Calculated properties

La2MgNiO6 (space group R-3), element: O, temperature: 1200, vacancies: 2; PET-MAD, by classical dynamics (remark: an upper limit); base-10 logarithm of the oxygen tracer diffusivity D* (or its upper bound) at 1200 K and 2% vacancies on the O sublattice, by MD using a universal MLIP -7.74 cm²/s; log₁₀ of the MD-simulated 1200 K O ionic conductivity σ (O vacancy fraction 2%, universal MLIP, may be an upper limit) -2.25 S/cm